Simulation summary

Formula  Space group  System  Theory  Remark  Result
tetragonal AgMg2InTe4  I-42m  Cd dopant on an In site  r2SCAN+rVV10, against HSE06's band edges  -  donor energy level below the bottom of the conduction band 1.98 eV
trigonal ZrSe2 (zirconium(IV) selenide)  P-3m1  Zn at an interstitial site  a hydrogen-like model (on r2SCAN+rVV10's band mass)  a hydrogen-like estimate  donor energy level below the bottom of the conduction band 0.01 eV; energy separation between the deepest defect level and the nearest band edge 0.03 eV
t-zirconium(IV) oxide  -  Co at an interstitial site  r2SCAN, against HSE06's band edges  -  donor energy level below the bottom of the conduction band 0.80 eV; acceptor ionization energy 5.17 eV; energy separation between the deepest defect level and the nearest band edge 2.62 eV
monoclinic Ag3SbSe2S2  C2  Mg at an interstitial site  r2SCAN+rVV10, against HSE06's band edges  -  donor energy level below the bottom of the conduction band 0.26 eV; energy separation between the deepest defect level and the nearest band edge 0.30 eV
tetragonal GeSiS4  I-4  Sn dopant on a S site  r2SCAN, against HSE06's band edges  -  donor energy level below the bottom of the conduction band 2.09 eV; acceptor ionization energy 2.85 eV; energy separation between the deepest defect level and the nearest band edge 1.49 eV
monoclinic Ga4SnO8  C2/m  O interstitial  r2SCAN, against HSE06's band edges  -  donor energy level below the bottom of the conduction band 2.46 eV; acceptor ionization energy 2.85 eV; energy separation between the deepest defect level and the nearest band edge 1.58 eV
monoclinic Lu2O2(O2)  C2/m  Cl at an interstitial site  r2SCAN, against HSE06's band edges  -  donor energy level below the bottom of the conduction band 4.81 eV; acceptor ionization energy 1.35 eV; energy separation between the deepest defect level and the nearest band edge 1.35 eV
Pb2Ti3O8  C2/m  interstitial Zn  r2SCAN+rVV10, against HSE06's band edges  -  donor energy level below the bottom of the conduction band 0.18 eV; energy separation between the deepest defect level and the nearest band edge 0.34 eV
MgHg2CdTe4  I-42m  interstitial Cu  a hydrogen-like model (on r2SCAN+rVV10's band mass)  a hydrogen-like estimate  donor energy level below the bottom of the conduction band 0.01 eV; energy separation between the deepest defect level and the nearest band edge 0.01 eV
orthorhombic antiperovskite Ba3SiO  -  B dopant on a Si site  r2SCAN+rVV10, against HSE06's band edges  -  donor energy level below the bottom of the conduction band 0.20 eV; acceptor ionization energy 0.40 eV; energy separation between the deepest defect level and the nearest band edge 0.20 eV
cubic Mg2GeO4 (magnesium orthogermanate)  Fd-3m  Ga at an interstitial site  a hydrogen-like model (on r2SCAN's band mass)  a hydrogen-like estimate  donor energy level below the bottom of the conduction band 0.07 eV
orthorhombic Bi2MoO6  Aea2  F at an interstitial site  r2SCAN, against HSE06's band edges  -  donor energy level below the bottom of the conduction band 1.99 eV; energy separation between the deepest defect level and the nearest band edge 1.21 eV; acceptor ionization energy 1.21 eV
orthorhombic Zn2TiO4 (dizinc titanate)  Imma  Cu at an interstitial site  r2SCAN, against HSE06's band edges  -  donor energy level below the bottom of the conduction band 0.37 eV; energy separation between the deepest defect level and the nearest band edge 1.09 eV
orthorhombic BaTe2O6  Cmcm  Mo dopant on a Te site  r2SCAN, against HSE06's band edges  -  donor energy level below the bottom of the conduction band 2.44 eV; acceptor ionization energy 2.47 eV; energy separation between the deepest defect level and the nearest band edge 0.90 eV
orthorhombic Er2ZnS4  Pnma  C dopant on a S site  r2SCAN, against HSE06's band edges  4f levels left out  donor energy level below the bottom of the conduction band 2.49 eV; acceptor ionization energy 1.28 eV
cubic In3GaP4  P-43m  Pd dopant on an In site  r2SCAN, against HSE06's band edges  -  donor energy level below the bottom of the conduction band 1.46 eV; acceptor ionization energy 0.64 eV; energy separation between the deepest defect level and the nearest band edge 0.64 eV